DFT results

Within TM, the (100) surface of NpFe2Ge2 [I4/mmm] (4.0 Å film) is found to have an electron work function of 4.41 eV.